HSE06 run on Zr5TiMo12O47Se in Cm finished: calculated bandgap energy = 2.59 eV
r2SCAN+rVV10 run on Ba5Pb3 in P63/mcm finished: calculated bandgap energy = 0.00 eV